Li on Ga's site next to Ti on Ga's site in beta-Ga2O3 [C2/m] (charge +2, spin 3/2, on the Ga site with 4 O at a mean 1.84 Å and the Ga site with 6 O at a mean 2.00 Å, about Cs symmetry, nucleus: Ga with 6 O at 1.93 to 2.05 Å, 2.03 Å from the atom with the most spin, mean of 2 alike) was studied in DD-PBE0 on HSE06 geometries (remark: the ground state is unsure), where its ⁶⁹Ga quadrupolar coupling constant CQ equals 13.2 MHz and its ∫(ρ↑ − ρ↓) dV over the atom's Voronoi cell equals -0.007 electrons.
Phosphorus substituting for nitrogen next to calcium substituting for gallium in alpha-GaN (charge 0, spin 1/2, about C3v symmetry, nucleus: Ga with 4 N at 1.96 to 1.97 Å, 3.06 Å from the atom with the most spin) was studied in PBEsol on HSE06 geometries, where its ⁶⁹Ga quadrupolar coupling constant CQ equals 1.04 MHz and its ∫(ρ↑ − ρ↓) dV over the atom's Voronoi cell equals 0.002 electrons.